With HSE06-D3(BJ)//r2SCAN+rVV10, we obtain for the reaction Hf(NMe2)2* + F* + HNMe2(g) → Hf(NMe2)3* + HF(g) at a top Hf atom (originally bonded to 6 F) on HfF4(-111) (1.78 nm² cell) (remark: not checked against measurements; a state may be metastable) a reaction energy of the ligand's uptake of 1.13 eV. With ωB97M-V//r2SCAN+rVV10, we obtain for the reaction Zr(acnac)2* + F* + Hacnac(g) → Zr(acnac)3* + HF(g) (acnac = 4-iminopent-2-en-2-olate) at the added Zr atom (originally bonded to 6 F) on β-ZrF4(100) carrying one extra ZrF4 formula unit (A = 1.54 nm² per surface cell) (remark: not checked against measurements; a state may be metastable) a reaction energy of the ligand's uptake of 0.19 eV. Calculations on the reaction Al* + F* + iPrOH(g) → Al(OiPr)* + HF(g) at the added Al atom (originally bonded to 5 F) on α-AlF3(01-12) with a single AlF3 ad-unit (A = 1.92 nm² per surface cell) with r2SCAN+rVV10 (remark: not checked against measurements) yield a reaction energy of the ligand's uptake of -0.15 eV. With RPBE//r2SCAN+rVV10, we obtain for the reaction Al* + F* + SiCl4(g) → AlCl* + SiFCl3(g) at a top Al atom (originally bonded to 3 F and 3 O) on surface-fluorinated α-Al2O3(0001), 10.2 F nm⁻² (rebuilt surface geometry, in-plane cell area 1.37 nm²) (remark: not checked against measurements; the surface has many rebuilt forms, and lower ones may exist) a reaction energy of the ligand's uptake of -0.37 eV. With HSE06-D3(BJ)//r2SCAN+rVV10, we obtain for the reaction Zr(OCH3)* + F* + Si(CH3)3(OCH3)(g) → Zr(OCH3)2* + SiF(CH3)3(g) at a top Zr atom (originally bonded to 6 F; already out on the surface, 6.4 Å from its lattice site) on fluorinated monoclinic ZrO2(-111), with 18.0 F per nm² (in a rebuilt form of the surface, 1.33 nm² cell) (remark: not checked against measurements; includes a rearrangement of the surface; the surface has many rebuilt forms, and lower ones may exist; the surface is metastable, as it has a lower form) a reaction energy of the ligand's uptake of -0.56 eV. With r2SCAN+rVV10, we obtain for the reaction Ga(OCH3)* + F* + CH3OH(g) → Ga(OCH3)2* + HF(g) at a top Ga atom (originally bonded to 3 N and 3 F) on GaN(0001) with three F for every four top Ga atoms (A = 1.40 nm² per surface cell) (remark: not checked against measurements; the polar slab has an unscreened field) a reaction energy of the ligand's uptake of -0.16 eV. Calculations on the reaction SnH2* + F* + SiH4(g) → SnH3* + SiH3F(g) at a top Sn atom (originally bonded to 6 F) on (001) surface of SnF4 (A = 1.65 nm² per surface cell) with r2SCAN+rVV10 (remark: not checked against measurements; a state may be metastable) yield a reaction energy of the ligand's uptake of 0.09 eV.